HSE06 gives a sheet of Cu2WS4 (+2% biaxial strain in its plane) a theoretical band-gap energy of 2.27 eV.
LDA gives AgAuS (space group Cmcm) a theoretical band-gap energy of 0.20 eV.
LDA predicts that SnGeS2 (space group Pmn2_1) has a theoretical band-gap energy of 0.74 eV.
HSE06 gives BAlN2 (space group P3m1) a theoretical band-gap energy of 5.50 eV.
HSEsol predicts that antiperovskite Ca3SnO (space group Pm-3m) has a theoretical band-gap energy of 0.40 eV.
PBEsol predicts that rock-salt CsCl (space group Fm-3m) (at 4 GPa) has a theoretical band-gap energy of 5.00 eV. Experiment gives CsCl (Pm-3m) at ambient pressure a band gap of 8.3 eV.
HSE06@PBE gives GeSi2N4 (space group Pm) (+1.12% shear strain between [001] and [010]) a theoretical band-gap energy of 5.20 eV.
r²SCAN+D4 predicts that L12 Au3Cu (-1% uniaxial strain along [001]) has a theoretical band-gap energy of 0.00 eV. In the lab, unstrained Au3Cu (ordered L1_2, Pm-3m) shows a band gap of 0 eV (metallic, no gap).
HSE06 predicts that Ca4BiNbS8 (space group C2/m) has a theoretical band-gap energy of 0.32 eV.
rev-vdW-DF2 predicts that GaB3N2As2 (space group R3m) (on the lattice of GaB3N2P2) has a theoretical band-gap energy of 0.00 eV.
PBEsol+U predicts that Te2MoO9 (space group P4/mmm) (on the lattice of W2MoO9) has a theoretical band-gap energy of 0.00 eV.
PBE0 predicts that KBiZrTiO6 (space group Cm) has a theoretical band-gap energy of 5.03 eV.
MS2 gives WMoSeTe3 (space group P3m1) a theoretical band-gap energy of 0.70 eV.
HSE03+SOC gives PbSnSe2 (space group R-3m) (+2.4% uniaxial strain along [11-20]) a theoretical band-gap energy of 0.00 eV.
r²SCAN+rVV10 predicts that ThRu2Ge2 (space group I4/mmm) (-0.8% uniaxial strain along [110]) has a theoretical band-gap energy of 0.00 eV.
HSE06@PBE predicts that MgZn5Se3Te3 (space group P3m1) (+1.12% shear strain between [11-20] and [0001]) has a theoretical band-gap energy of 1.55 eV.